ordered Hf0.5Zr0.5O2 [Pc, monoclinic], nearest-neighbor V_O–Ga_Hf pair, at an O site coordinated by 2 Hf and 1 Zr (mean distance 2.11 Å), magnetic moment 0 μB in charge state -1 and 1 μB in charge state -2; HISS (remark: such values missed their lab check); vertical photoionization energy for electron emission from charge state -2: 1.63 eV